crystal	symmetry	theory	remark	energy of mixing from SrCa2PbTe4 and SrCa2PbSe4 in the P2/m structure [meV/atom]
Ca2PbSe2SrTe2	P2/m	DFT-HSE06	doubtful: it includes the strain energy of another functional's geometry	52.45